2H-GaAs, neutral vacancy on the As sublattice (V_As), As-rich case, periodic cell with 36 atoms; PBEsol; E_form: 3.06 eV
Cd4 Mg1 Se6 Zn1 in Cm, neutral vacancy on the Cd sublattice (V_Cd) (site 4 of 4), relative to the pure elements, supercell of 36 atoms; PBEsol (remark: doubtful); E_form: 3.28 eV